When an In atom (bonded to 5 O; to 6 O without the defect; 2.17 Å from the defect) at an O vacancy (charge 0; the missing O was bonded to 3 In; nearest metals In at 2.1 Å, In at 2.2 Å, In at 2.8 Å, In at 3.6 Å and In at 3.6 Å) in amorphous InGaZnO_x (In/Ga/Zn molar ratio 10/1/1) is calculated with HSE06 on r²SCAN geometries (remark: such values missed their lab check, which had only other elements; a learned potential made the glass; it may ionize in a larger cell; includes a lasting rearrangement of the glass), the ¹¹⁵In quadrupolar coupling constant C_Q is 265 MHz.